DFT results

According to r²SCAN, a complex of F replacing O and Cl replacing O (F_O–Cl_O) in monoclinic ZrO2 (q = +2, 3-fold coordinated O site, host O–Zr bond lengths 2.05–2.16 Å) has a Bader effective charge of an individual O atom at a distance of 4.0 Å from the defect center of -1.33 e, a Bader effective charge of an individual O atom at a distance of 4.2 Å from the defect center of -1.30 e and a Bader effective charge of an individual O atom at a distance of 5.3 Å from the defect center of -1.33 e.
According to r2SCAN on r2SCAN+rVV10 geometries, a surface O atom (bonded to 2 Al, and to B of the adsorbate; 2.0 Å below the adsorbate-free surface's top heavy atom) beside intact adsorbed BF3 on amorphous Al2O3 with a surface fluorine density of 7.2 nm⁻² (coverage 0.90 × 10¹⁴ cm⁻²) (remark: one small patch, and a learned potential made the glass; the surface is metastable, as it has a lower form; a bond of the surface opens) has a Bader charge on O in the ground state of -1.64 e and a final-state Bader charge of O, including the core-hole charge of -0.93 e.
At the r2SCAN on r2SCAN+rVV10 geometries level, an O atom (in C9H21O3Ti; bonded to C and Ti) of the adsorbed product of the step O-H* + Ti(OiPr)4 → O-Ti(OiPr)3* + iPrOH on hydroxylated monoclinic HfO2(-111), with 2.3 terminal OH and 2.3 bridging OH per nm² (coverage 0.76 per nm²) (remark: the product may have lower forms) shows a Bader charge on O in the ground state of -1.16 e, a final-state Bader charge of O, including the core-hole charge of -0.70 e and a change in adsorbate Bader electron population from the ground state to the core-hole state (overestimates electron transfer) of 0.27.
At the r²SCAN level, Mg on Si's site next to S on O's site in alpha-quartz SiO2 [P3221] (charge +2) shows a Bader effective charge of an individual O atom at a distance of 1.3 Å from the defect center of -1.38 e, a Bader effective charge of an individual O atom at a distance of 1.6 Å from the defect center of -1.37 e, a Bader effective charge of an individual O atom at a distance of 1.8 Å from the defect center of -1.56 e, a Bader effective charge of an individual Si atom at a distance of 2.7 Å from the defect center of 3.06 e, a Bader effective charge of an individual Si atom at a distance of 3.0 Å from the defect center of 3.22 e and a Bader effective charge of an individual Si atom at a distance of 3.1 Å from the defect center of 3.22 e.
According to r2SCAN on r2SCAN+rVV10 geometries, an O atom (bonded to H and C, and to Rh of the surface) of intact adsorbed EtOH on bare Rh(111) (coverage 1.01 per nm²) has a Bader charge on O in the ground state of -1.16 e, a final-state Bader charge of O, including the core-hole charge of -0.82 e and a change in adsorbate Bader electron population from the ground state to the core-hole state (overestimates electron transfer) of 0.44.
At the r2SCAN on r2SCAN+rVV10 geometries level, an O atom (in CO; bonded to C, and to Mo of the surface) of reacted CO2 (split into O (on Mo) and CO (on Mo)) on pristine Mo(110) (coverage 0.89 × 10¹⁴ cm⁻²) (remark: other products may be lower) shows a Bader charge on O in the ground state of -1.17 e, a final-state Bader charge of O, including the core-hole charge of -0.77 e and a change in adsorbate Bader electron population from the ground state to the core-hole state (overestimates electron transfer) of 0.90.
According to r2SCAN on r2SCAN+rVV10 geometries, an O atom (in CH4O2S, which has no bond to the surface; bonded to S) of reacted MeSO3H (split into CH4O2S (with no bond to the surface) and O (on Si)) on Si(100)-(2×1):H,OH with one of each on every dimer and all OH along the same edge of the row (coverage 0.85 × 10¹⁴ cm⁻²) (remark: other products may be lower) has a Bader charge on O in the ground state of -1.30 e, a final-state Bader charge of O, including the core-hole charge of -0.74 e and a change in adsorbate Bader electron population from the ground state to the core-hole state (overestimates electron transfer) of 0.12.
According to r²SCAN, W replacing In (W_In) in InGaZnO4 [#10] (Ga and Zn ordered in rows, charge +3, on the In site with 6 O at 2.15 to 2.21 Å, atom: O with 1 W at 1.87 Å, 1 Zn at 2.15 Å and 2 In at 2.30 to 2.48 Å, 1.9 Å from the defect) has a ground-state Bader charge of O of -1.18 e and a change in O Bader charge relative to the perfect crystal of 0.10 e.
According to r2SCAN on r2SCAN+rVV10 geometries, an O atom (in CO; bonded to C) of reacted Co(CO)3(NO) (split into C2CoNO3 (on Co and Si) and CO (on Co)) on bare CoSi2(111), ending in a Si-Co-Si trilayer (coverage 0.91 per nm²) (remark: other products may be lower) has a Bader charge on O in the ground state of -1.15 e, a final-state Bader charge of O, including the core-hole charge of -0.72 e and a change in adsorbate Bader electron population from the ground state to the core-hole state (overestimates electron transfer) of 0.97.
At the r2SCAN on r2SCAN+rVV10 geometries level, an O atom (in CH3O3S, which has no bond to the surface; bonded to S; accepting an H bond from O; one of 3 alike) of reacted MeSO3H (split into CH3O3S (with no bond to the surface) and H (on O)) on (111) face of TiN with a full O adlayer, one-third H-capped, occupying the positions of the missing next N layer (coverage 1.08 × 10¹⁴ cm⁻²) (remark: an idealized termination; other products may be lower) shows a Bader charge on O in the ground state of -1.35 e and a range of initial-state O 1s core-level shifts among like atoms (max − min) of 0.32 eV.
According to r²SCAN, a complex of a native O interstitial and Si replacing In (O_i–Si_In) in cubic In2O3 (q = +1, 6-fold coordinated In site, host In–O bond lengths 2.13–2.23 Å) has a Bader effective charge of an individual O atom at a distance of 3.9 Å from the defect center of -1.28 e.